We ran MACE-MPA-0 (machine-learned potential) on the (100) surface of In2Te (Cmcm) (8.7 Å film) and found that its specific surface energy is 0.24 J/m2.
We ran r²SCAN on a neutral As-on-P antisite in Hf4Sb2AsP (P-3m1) (32-atom cell, from the pure elements) and found that its formation enthalpy is 0.68 eV.
When the Nb_{Ti} defect in K₂TiAs₂ (Ibam) (1 in 6) is calculated with HSE12 (remark: doubtful), the calculated largest eigenvalue gap in the neighborhood of the Fermi level is 0.638 eV.
When the neutral Csᵢ defect in CsLiCu₂Br₄ (I222) (32-atom cell, from the pure elements) is calculated with r2SCAN+rVV10, the formation enthalpy is -0.12 eV.
We ran PBEsol+DMFT on CoB2O4 (C2/c) (remark: not the ground state) and found that its long-time d-shell moment in the paramagnet (maximum over sites) is 2.874 Bohr magnetons and its largest instantaneous d-electron local moment is 2.896 Bohr magnetons.
We ran r²SCAN on the (10-10) surface of Ti3Ir2NiGa3 (P-62m) (6.1 Å film) and found that its specific surface energy is 2.50 J/m2.
When the (001) surface of Pt2Cu (Cmcm) (9.7 Å film) is calculated with PBEsol, the mean density of states in a window of roughly ±0.2 eV centred on EF is 1.071 states/eV per atom.
When a (112̄0) slab of KCrSeTe (R3m) (7.9 Å film) is calculated with HISS, the max. atomic spin moment ms is 3.471 Bohr magnetons.
We ran r2SCAN+D3(BJ) on the (001) surface of FrVTe2 (C2/c) (8.5 Å film) and found that its E_vac − E_CBM is 4.03 eV.
We ran PBEsol+DMFT on a (110) thin film of TiW₂Mn (about 9 Å thick, with Zr for the outermost Ti) and found that its long-time d-shell moment in the paramagnet (maximum over sites) is 1.214 Bohr magnetons, its largest instantaneous d-electron local moment is 2.370 Bohr magnetons and its QP mass enhancement is 1.502.
We ran HSE06+D3 on HfZrS3Te (Pm) and found that its lattice constant a is 9.053 Å, its cell parameter along the b axis is 3.724 Å, its lattice parameter c is 9.055 Å, its mass density is 5.369 g cm⁻³, its average nearest-neighbor distance is 2.579 Å and its β (conventional cell) is 90.41 °.
We ran r²SCAN on the Pt_{Sc} defect in discandium carbide (P3̄m1) (1 in 18) and found that its substitution energy E_sub is 0.42 eV.
When a (110) slab of V₅MoFe₄ (P4/mmm) (8.2 Å film) is calculated with r²SCAN (remark: doubtful), the calculated energy band gap is 0.00 eV.
When Zn substituting for Ni (next to 4 Fe, 6 Ni and 2 Pd) in Fe2Pt2PdNi3 (P4mm) (1 in 12) is calculated with PBEsol, the mean density of states in a window of roughly ±0.4 eV centred on EF is 0.970 states/eV per atom, the spin polarization P close to the Fermi level is -57.54 %, the net spin magnetization integrated over the cell is 35.3 Bohr magnetons and the max. atomic spin moment ms is 3.114 Bohr magnetons.
We ran PET-MAD-S 1.6 (machine-learned potential) on ZnCd₄Se₂S₃ (C2) and found that its average volume per atom is 25.4 A^3/atom.
When the Sb_{Te} defect in Mg₂Cd₂S₃Te (P3m1) (1 in 4) is calculated with HSE06, the substitution energy E_sub is 1.62 eV.